At the LC-ωPBE-D3(BJ)/SMD//B3LYP-D4 level, the aqueous cleavage of the Al-N bond of AlCl2(H2O)-NHAl(OH)2(H2O) (a cluster model of AlN) by HF (3 further explicit waters, etchant at 1 mol/L, a path on which the metal first binds the new group) (remark: this method missed its lab check; includes the metal's uptake of water; the metal may hold too few waters; forms with a further bridge, which can be much lower, were left out) shows a Gibbs energy of the reactant complex relative to the separated reactants (25 °C) of -19.6 kJ/mol, a Gibbs energy of the first transition state relative to the separated reactants (Al-F forms and H transfer, 25 °C) of 15.6 kJ/mol, a Gibbs energy of the intermediate relative to the separated reactants (with the bond whole and a new group other than water on the metal, 25 °C) of -41.5 kJ/mol, a Gibbs energy of the second transition state relative to the separated reactants (Al-N breaks, 25 °C) of 22.3 kJ/mol and a Gibbs energy of the product complex relative to the separated reactants (25 °C) of -92.4 kJ/mol. At the r2SCAN-D4/SMD//B3LYP-D4 level, H3PO4-induced splitting of Sn(OH)-OSnOH (SnO model cluster) at its Sn–O bond under aqueous conditions (3 further explicit waters, etchant at 1 mol/L, a path on which the metal first binds the new group) (remark: this method missed its lab check; includes the metal's uptake of water; the metal may hold too few waters; forms with a further bridge, which can be much lower, were left out) shows a Gibbs energy of the reactant complex relative to the separated reactants (25 °C) of -113.3 kJ/mol, a Gibbs energy of the first transition state relative to the separated reactants (Sn-O forms, 25 °C) of -103.2 kJ/mol, a Gibbs energy of the intermediate relative to the separated reactants (with the bond whole and a new group other than water on the metal, 25 °C) of -128.5 kJ/mol and a Gibbs energy of the product complex relative to the separated reactants (25 °C) of -114.1 kJ/mol. At the PBE0-D3(BJ)/SMD//B3LYP-D4 level, the HCl-assisted H2O2 oxidation of the Si-Si bond of the Si model cluster SiF3-SiH3 in aqueous solution (3 further explicit waters, etchant at 1 mol/L, its parts already together, multistep oxidation) (remark: this method missed its lab check) shows a Gibbs energy of the reactant complex relative to the separated reactants (25 °C) of 25.1 kJ/mol, a Gibbs energy of the intermediate relative to the separated reactants (adduct, 25 °C) of 48.4 kJ/mol, a Gibbs energy of the second transition state relative to the separated reactants (2 Si-O bonds form, Si-Si breaks and O-O breaks, 25 °C) of 55.9 kJ/mol and a Gibbs energy of the product complex relative to the separated reactants (25 °C) of -493.6 kJ/mol. According to r2SCAN-D4/SMD//B3LYP-D4, the aqueous cleavage of the Si-O bond of Si(OH)3-OH by OH⁻ (4 further explicit waters, etchant at 1 mol/L, associative path) (remark: this method missed its lab check) has a Gibbs energy of the reactant complex relative to the separated reactants (25 °C) of -15.6 kJ/mol, a Gibbs energy of the first transition state relative to the separated reactants (Si-O forms, 25 °C) of 35.2 kJ/mol, a Gibbs energy of the intermediate relative to the separated reactants (adduct, 25 °C) of 11.0 kJ/mol, a Gibbs energy of the second transition state relative to the separated reactants (Si-O breaks, 25 °C) of 33.1 kJ/mol and a Gibbs energy of the product complex relative to the separated reactants (25 °C) of -16.0 kJ/mol. At the PBE0-D3(BJ)/SMD//B3LYP-D4 level, the aqueous wet-etch step in which water breaks the Si-F bond of the post-halogen-etch silicon model cluster Si(SiH3)3-F (1 further explicit water, in pure water, direct path with no adduct) (remark: this method missed its lab check) shows a Gibbs energy of the reactant complex relative to the separated reactants (25 °C) of 20.3 kJ/mol, a Gibbs energy of the transition state relative to the separated reactants (Si-O forms, Si-F breaks and 2 H transfers, 25 °C) of 97.3 kJ/mol and a Gibbs energy of the product complex relative to the separated reactants (25 °C) of 24.5 kJ/mol. At the PBE0-D3(BJ)/SMD//B3LYP-D4 level, the aqueous cleavage of the Si-O bond of Si(OH)3-OGe(OH)3 (a cluster model of SiGe's oxide) by HF with H3PO4 (3 further explicit waters, etchant at 1 mol/L, its parts already together, associative path) (remark: this method missed its lab check) shows a Gibbs energy of the reactant complex relative to the separated reactants (25 °C) of 7.5 kJ/mol, a Gibbs energy of the first transition state relative to the separated reactants (Si-F forms and H transfer, 25 °C) of 53.1 kJ/mol, a Gibbs energy of the first intermediate relative to the separated reactants (adduct, 25 °C) of 27.2 kJ/mol, a Gibbs energy of the second transition state relative to the separated reactants (H transfer, 25 °C) of 27.7 kJ/mol, a Gibbs energy of the second intermediate relative to the separated reactants (adduct, 25 °C) of 16.8 kJ/mol and a Gibbs energy of the third transition state relative to the separated reactants (Si-O breaks, 25 °C) of 24.1 kJ/mol. At the ωB97M-V/C-PCM//B3LYP-D4 level, aqueous Si-O bond rupture in the Si(NH2)(OH)2-OSiH3 cluster model of Si oxynitride with H2PO4⁻ as the etching species (3 further explicit waters, etchant at 1 mol/L, associative path) (remark: this method missed its lab check) shows a Gibbs energy of the reactant complex relative to the separated reactants (25 °C) of 17.9 kJ/mol, a Gibbs energy of the first transition state relative to the separated reactants (Si-O forms and H transfer, 25 °C) of 36.2 kJ/mol, a Gibbs energy of the intermediate relative to the separated reactants (adduct, 25 °C) of -33.2 kJ/mol, a Gibbs energy of the second transition state relative to the separated reactants (Si-O breaks and H transfer, 25 °C) of 44.7 kJ/mol and a Gibbs energy of the product complex relative to the separated reactants (25 °C) of 39.7 kJ/mol. At the r2SCAN-D4/SMD//B3LYP-D4 level, hydrolysis of the In–As bond in the InAs cluster model In(OH)2(H2O)-AsH2 by H2O in aqueous solution (4 further explicit waters, in pure water, hydrolysis) (remark: this method missed its lab check; includes the metal's uptake of water; the metal may hold too few waters) shows a Gibbs energy of the reactant complex relative to the separated reactants (25 °C) of -20.5 kJ/mol, a Gibbs energy of the first transition state relative to the separated reactants (H transfer, 25 °C) of 70.1 kJ/mol, a Gibbs energy of the intermediate relative to the separated reactants (with the bond whole and no new group other than water on the metal, 25 °C) of 29.0 kJ/mol and a Gibbs energy of the product complex relative to the separated reactants (25 °C) of 32.0 kJ/mol. According to ωB97M-V/C-PCM//B3LYP-D4, the aqueous oxidation of the Si-H bond of Si-H on the dimer of a nine-atom cage cut from Si(100) and capped with H (a cluster model of silicon) by H2O2 with F⁻ (3 further explicit waters, etchant at 1 mol/L, its parts already together, multistep oxidation) (remark: this method missed its lab check) has a Gibbs energy of the reactant complex relative to the separated reactants (25 °C) of 24.8 kJ/mol, a Gibbs energy of the first transition state relative to the separated reactants (Si-O forms and 2 H transfers, 25 °C) of 77.1 kJ/mol, a Gibbs energy of the intermediate relative to the separated reactants (adduct, 25 °C) of 68.0 kJ/mol, a Gibbs energy of the second transition state relative to the separated reactants (H-O forms, Si-H breaks, O-O breaks and H transfer, 25 °C) of 126.6 kJ/mol and a Gibbs energy of the product complex relative to the separated reactants (25 °C) of -380.0 kJ/mol. According to r2SCAN-D4/SMD//B3LYP-D4, Ge–O bond cleavage in Ge(OH)3-OGe(OH)3 (a cluster model of GeO2) by HF2⁻ in aqueous solution (4 further explicit waters, etchant at 1 mol/L, associative path) (remark: this method missed its lab check) has a Gibbs energy of the reactant complex relative to the separated reactants (25 °C) of -11.4 kJ/mol, a Gibbs energy of the first transition state relative to the separated reactants (Ge-F forms, 25 °C) of 7.0 kJ/mol, a Gibbs energy of the first intermediate relative to the separated reactants (adduct, 25 °C) of -13.2 kJ/mol, a Gibbs energy of the second intermediate relative to the separated reactants (adduct, 25 °C) of -8.1 kJ/mol, a Gibbs energy of the third transition state relative to the separated reactants (Ge-O breaks, 25 °C) of 6.5 kJ/mol and a Gibbs energy of the product complex relative to the separated reactants (25 °C) of -34.3 kJ/mol. At the PBE0-D3(BJ)/SMD//B3LYP-D4 level, Si–Si oxidation by HO2⁻(aq) in silicon modeled as the Si(SiH3)F2-SiH3 cluster (1 further explicit water, etchant at 1 mol/L, multistep oxidation) (remark: this method missed its lab check; with so few waters the separated reactants lie too high, so the etchant seems too reactive) shows a Gibbs energy of the reactant complex relative to the separated reactants (25 °C) of 24.1 kJ/mol, a Gibbs energy of the first intermediate relative to the separated reactants (adduct, 25 °C) of 15.2 kJ/mol, a Gibbs energy of the second transition state relative to the separated reactants (Si-O forms and Si-O breaks, 25 °C) of 18.3 kJ/mol, a Gibbs energy of the second intermediate relative to the separated reactants (with the bond whole, 25 °C) of -0.7 kJ/mol, a Gibbs energy of the third transition state relative to the separated reactants (Si-O forms and Si-O breaks, 25 °C) of 6.3 kJ/mol and a Gibbs energy of the third intermediate relative to the separated reactants (adduct, 25 °C) of -51.8 kJ/mol. According to ωB97M-V/SMD//B3LYP-D4, the aqueous cleavage of the Si-H bond of SiH3-H by acid hydrolysis with H3O⁺ (3 further explicit waters, etchant at 1 mol/L, direct path with no adduct) (remark: this method missed its lab check; probably too high, as the hydronium must stay beside the bond) has a Gibbs energy of the reactant complex relative to the separated reactants (25 °C) of 30.0 kJ/mol, a Gibbs energy of the transition state relative to the separated reactants (Si-O forms, Si-H breaks and 3 H transfers, 25 °C) of 130.9 kJ/mol and a Gibbs energy of the product complex relative to the separated reactants (25 °C) of -14.3 kJ/mol. According to r2SCAN-D4/SMD//B3LYP-D4, the aqueous etching reaction in which HF acts with HCl to split the Si–N bond of Si(NHSiH3)2(NH2)-NHSiH3 (a model cluster for Si3N4) (3 further explicit waters, etchant at 1 mol/L, its parts already together, associative path) (remark: this method missed its lab check) has a Gibbs energy of the reactant complex relative to the separated reactants (25 °C) of -32.2 kJ/mol, a Gibbs energy of the first transition state relative to the separated reactants (Si-F forms and H transfer, 25 °C) of -10.7 kJ/mol, a Gibbs energy of the first intermediate relative to the separated reactants (adduct, 25 °C) of -53.2 kJ/mol, a Gibbs energy of the second transition state relative to the separated reactants (H transfer, 25 °C) of -51.5 kJ/mol, a Gibbs energy of the second intermediate relative to the separated reactants (adduct, 25 °C) of -76.8 kJ/mol and a Gibbs energy of the third intermediate relative to the separated reactants (adduct, 25 °C) of -74.6 kJ/mol. According to ωB97M-V/SMD//B3LYP-D4, Si–O bond cleavage in Si(OSiH3)(OH)2-OSiH3 (a cluster model of SiO2) by OH⁻ in aqueous solution (6 further explicit waters, etchant at 1 mol/L, associative path) (remark: this method missed its lab check) has a Gibbs energy of the reactant complex relative to the separated reactants (25 °C) of -25.3 kJ/mol, a Gibbs energy of the first transition state relative to the separated reactants (Si-O forms and H transfer, 25 °C) of 40.5 kJ/mol, a Gibbs energy of the intermediate relative to the separated reactants (adduct, 25 °C) of -0.2 kJ/mol, a Gibbs energy of the second transition state relative to the separated reactants (Si-O breaks, 25 °C) of 24.8 kJ/mol and a Gibbs energy of the product complex relative to the separated reactants (25 °C) of -15.7 kJ/mol. According to r2SCAN-D4/SMD//B3LYP-D4, the aqueous cleavage of the Si-O bond of Si(OH)-O at a corner of the cube Si8O12, whose other corners bear H (a cluster model of SiO2) by F⁻ (3 further explicit waters, etchant at 1 mol/L, associative path) (remark: this method missed its lab check) has a Gibbs energy of the reactant complex relative to the separated reactants (25 °C) of 12.4 kJ/mol, a Gibbs energy of the first transition state relative to the separated reactants (Si-F forms, 25 °C) of 41.6 kJ/mol and a Gibbs energy of the intermediate relative to the separated reactants (adduct, 25 °C) of 22.4 kJ/mol. At the LC-ωPBE-D3(BJ)/SMD//B3LYP-D4 level, aqueous-phase scission by HF of the Al–N linkage in the [Al(OH)3–NH2]⁻ cluster representing AlN in basic solution (3 further explicit waters, etchant at 1 mol/L, a path on which the metal first binds the new group) (remark: this method missed its lab check; includes the metal's uptake of water; the metal may hold too few waters) shows a Gibbs energy of the reactant complex relative to the separated reactants (25 °C) of -74.6 kJ/mol.